DFT results

orthorhombic Ac₂AlP₃ (Pnma, orthorhombic) / DFT-r2SCAN / shear modulus 43 GPa / tensile modulus 107 GPa
trigonal Mg₇Zn₂As₂Te₆ (P3̄m1, trigonal) / r²SCAN+rVV10 / shear modulus 28 GPa / tensile modulus 72 GPa
cubic MnCr₂O₄ (Fd3̄m, cubic) / DFT-r2SCAN / shear modulus 65 GPa / tensile modulus 176 GPa
hexagonal Nb₄V₃Cr₃Si₂ (P6̄m2, hexagonal) / DFT-r2SCAN / shear modulus 102 GPa / tensile modulus 264 GPa
WIr2 (P21/m) / DFT-r2SCAN / shear modulus 209 GPa / tensile modulus 528 GPa
orthorhombic HTeO₃ (Pna2₁, orthorhombic) / r²SCAN+D4 / shear modulus 35 GPa / tensile modulus 83 GPa
orthorhombic Ba₂MoO₅ (Pnma, orthorhombic) / r²SCAN+U / shear modulus 44 GPa / tensile modulus 113 GPa
Sc3Hf4N8 (R-3m) / DFT-r2SCAN / shear modulus 115 GPa / tensile modulus 292 GPa